With PBEsol, we obtain for Fe5CoNi4 (P4/m) a second-order elastic constant C$_{13}$ of 172.8 GPa, a second-order elastic constant C$_{33}$ of 320.6 GPa, a second-order elastic constant C$_{44}$ of 142.9 GPa, a highest spin magnetic moment among all atomic sites of 2.554 μB, a ν$_{VRH}$ of 0.295 and a speed of sound (longitudinal, polycrystalline) of 6.075 km/s.
With PBEsol, we obtain for Zr$_{2}$VMnGe$_{2}$ (P-4m2, tetragonal) (remark: doubtful) a second-order elastic constant C$_{13}$ of 86.35 GPa, a second-order elastic constant C$_{33}$ of 289.3 GPa, a second-order elastic constant C$_{44}$ of 77.56 GPa, a highest spin magnetic moment among all atomic sites of 1.946 μB and a ν$_{VRH}$ of 0.289.
Calculations on CsRbO (R3m, rhombohedral) with r2SCAN (remark: doubtful: it relaxed to a cell whose proportions differ from the given one's by over 8%) yield a second-order elastic constant C$_{13}$ of 6.91 GPa, a second-order elastic constant C$_{33}$ of 7.21 GPa, a second-order elastic constant C$_{44}$ of 4.26 GPa and a ν$_{VRH}$ of 0.272.
With PBEsol, we obtain for Sc$_{5}$CoAg$_{4}$ (P4/mmm, tetragonal) a second-order elastic constant C$_{13}$ of 86.73 GPa, a second-order elastic constant C$_{33}$ of 118.9 GPa, a second-order elastic constant C$_{44}$ of 47.24 GPa, a highest spin magnetic moment among all atomic sites of 0.742 μB, a ν$_{VRH}$ of 0.342 and a speed of sound (longitudinal, polycrystalline) of 4.681 km/s.
Calculations on Hf$_{2}$N$_{2}$Se (P6$_{3}$/mmc, hexagonal) with PBEsol yield a second-order elastic constant C$_{13}$ of 99.67 GPa, a second-order elastic constant C$_{33}$ of 267.7 GPa, a second-order elastic constant C$_{44}$ of 84.40 GPa, a ν$_{VRH}$ of 0.302, a speed of sound (longitudinal, polycrystalline) of 5.089 km/s and a transverse elastic wave velocity in the polycrystal of 2.710 km/s.
With PBEsol, we obtain for NaFeH$_{3}$ (P6$_{3}$/mmc, hexagonal) a second-order elastic constant C$_{13}$ of 5.14 GPa, a second-order elastic constant C$_{33}$ of 227.9 GPa, a second-order elastic constant C$_{44}$ of 7.20 GPa, a highest spin magnetic moment among all atomic sites of 1.577 μB and a ν$_{VRH}$ of 0.276.
With PBEsol, we obtain for GdNi4As2 (P42/mnm) a second-order elastic constant C$_{13}$ of 129.5 GPa, a second-order elastic constant C$_{33}$ of 267.0 GPa, a second-order elastic constant C$_{44}$ of 87.33 GPa, a highest spin magnetic moment among all atomic sites of 6.947 μB, a ν$_{VRH}$ of 0.306 and a speed of sound (longitudinal, polycrystalline) of 5.284 km/s.
With PBEsol, we obtain for ScPdAuAg (I-4m2, tetragonal) a second-order elastic constant C$_{13}$ of 118.1 GPa, a second-order elastic constant C$_{33}$ of 213.2 GPa, a second-order elastic constant C$_{44}$ of 74.74 GPa, a ν$_{VRH}$ of 0.327, a speed of sound (longitudinal, polycrystalline) of 4.391 km/s and a transverse elastic wave velocity in the polycrystal of 2.228 km/s.
Calculations on AgIn$_{4}$AlTe$_{8}$ (P-42m, tetragonal) with PBEsol yield a second-order elastic constant C$_{13}$ of 20.90 GPa, a second-order elastic constant C$_{33}$ of 37.00 GPa, a second-order elastic constant C$_{44}$ of 18.02 GPa and a ν$_{VRH}$ of 0.281.
With PBEsol, we obtain for RuCo$_{2}$GeSi$_{2}$ (P4mm, tetragonal) a second-order elastic constant C$_{13}$ of 188.2 GPa, a second-order elastic constant C$_{33}$ of 197.5 GPa, a second-order elastic constant C$_{44}$ of 64.35 GPa, a highest spin magnetic moment among all atomic sites of 0.530 μB, a ν$_{VRH}$ of 0.388 and a speed of sound (longitudinal, polycrystalline) of 5.748 km/s.
Calculations on CoCu$_{3}$Al$_{5}$ (I-4m2, tetragonal) with PBEsol yield a second-order elastic constant C$_{13}$ of 84.20 GPa, a second-order elastic constant C$_{33}$ of 165.0 GPa, a second-order elastic constant C$_{44}$ of 33.42 GPa, a highest spin magnetic moment among all atomic sites of 0.842 μB, a ν$_{VRH}$ of 0.348 and a speed of sound (longitudinal, polycrystalline) of 5.803 km/s.
With LDA, we obtain for CaTlTeI (R3m, rhombohedral) a second-order elastic constant C$_{13}$ of 20.59 GPa, a second-order elastic constant C$_{33}$ of 42.17 GPa, a second-order elastic constant C$_{44}$ of 15.97 GPa and a ν$_{VRH}$ of 0.301.
With PBEsol, we obtain for RhAuSn$_{2}$ (P-3m1, trigonal) a second-order elastic constant C$_{13}$ of 83.84 GPa, a second-order elastic constant C$_{33}$ of 242.0 GPa, a second-order elastic constant C$_{44}$ of 53.73 GPa, a ν$_{VRH}$ of 0.359, a speed of sound (longitudinal, polycrystalline) of 3.982 km/s and a transverse elastic wave velocity in the polycrystal of 1.869 km/s.
With PBEsol, we obtain for MgAg$_{2}$Cu (I-4m2, tetragonal) a second-order elastic constant C$_{13}$ of 89.87 GPa, a second-order elastic constant C$_{33}$ of 132.9 GPa, a second-order elastic constant C$_{44}$ of 54.33 GPa and a ν$_{VRH}$ of 0.351.